At the HSE06 hybrid DFT level, Si on the Hf site adjacent to C on the O site in monoclinic HfO2 (on the O site with 4 Hf neighbours at a mean 2.20 Å, net spin 0 μB at charge +2 and 1 μB at charge +1, in a metastable form at charge +2) (remark: it has rearranged away from the named sites; one charge is never the lowest (negative U); the host also self-traps holes; such values missed their lab check) shows a PL FWHM (0 K, hole capture, initial charge +1) of 0.54 eV. According to DD-r2SCAN, As on Si's site next to interstitial H in 4H-SiC (P63mc) (on the quasi-cubic site of Si, net spin 1 μB at charge +1 and 0 μB at charge 0, in a metastable form at charge +1) (remark: one charge is never the lowest (negative U); such values missed their lab check) has a PL band width W(0 K) for electron capture by the +1 state of 0.53 eV. According to HSE06 hybrid DFT, a missing O atom adjacent to Si on the Hf site in ZrHfO4 (Pc, monoclinic) (on the O site with 2 Hf + 1 Zr neighbours at a mean 2.11 Å, net spin 1 μB at charge -1 and 0 μB at charge -2) (remark: it has rearranged away from the named sites; the host also self-traps holes; such values missed their lab check) has a PL FWHM (0 K, hole capture, initial charge -2) of 0.48 eV. According to HISS, Ni on Mg's site in MgO (Fm-3m) (net spin 1 μB at charge +1 and 2 μB at charge 0) (remark: such values missed their lab check) has a PL band width W(0 K) for electron capture by the +1 state of 0.85 eV. At the HSE06 hybrid DFT level, F on O's site in θ-Al2O3 (C2/m) (on the O site with 3 Al neighbours at a mean 1.79 Å, net spin 1 μB at charge 0 and 0 μB at charge -1, in a metastable form at charge -1) (remark: one charge is never the lowest (negative U); such values missed their lab check) shows a PL FWHM (0 K, hole capture, initial charge -1) of 0.73 eV. According to DD-r2SCAN, Pt on the Zr site in m-ZrO2 (net spin 2 μB at charge +2 and 1 μB at charge +1) (remark: the same atoms are lower as another defect; such values missed their lab check) has a PL band width W(0 K) for electron capture by the +2 state of 0.52 eV. According to DD-r2SCAN, a missing Al atom adjacent to Ca on the Al site in wurtzite AlN (P63mc, hexagonal) (net spin 2 μB at charge +2 and 1 μB at charge +1) (remark: the same atoms are lower as another defect; such values missed their lab check) has a PL band width W(0 K) for electron capture by the +2 state of 0.51 eV.